Simulation summary

WZrTe4, two-dimensional structure by DFT (LDA) -> electron work function 5.27 eV
NbWS2Se2, sheet by DFT-PBEsol (remark: doubtful) -> electron work function 5.77 eV
BiTaSe4, two-dimensional structure, uniaxial strain of +1% in the sheet plane, transverse to the shortest primitive vector, no Poisson relaxation by DFT-PBEsol -> electron work function 5.65 eV
TiSnS4, sheet by DFT-PBE (remark: doubtful) -> electron work function 6.26 eV
In2Te3, two-dimensional structure, +1.5% equibiaxial in-plane strain by revPBE -> electron work function 5.12 eV
MoReS3Se, two-dimensional structure, ε = +1.5% along the shortest lattice translation, zero transverse strain by DFT-PBEsol (remark: doubtful) -> electron work function 4.56 eV
WVSSe3, two-dimensional structure, in the WMoSSe3 lattice by DFT-PBE (remark: doubtful) -> electron work function 5.21 eV
W2ReMoO8, two-dimensional structure, +0.75% equibiaxial in-plane strain by DFT-PBEsol -> electron work function 4.87 eV
TaSe2, sheet, -1.5% uniaxial strain along a shortest lattice vector by DFT-r2SCAN -> electron work function 5.49 eV
FeCoO4, sheet, +2% biaxial strain in its plane by DFT (LDA) -> electron work function 7.51 eV
SnSeTe, two-dimensional structure by rSCAN (remark: doubtful) -> electron work function 5.62 eV
AgF2, two-dimensional structure by BLYP -> electron work function 7.19 eV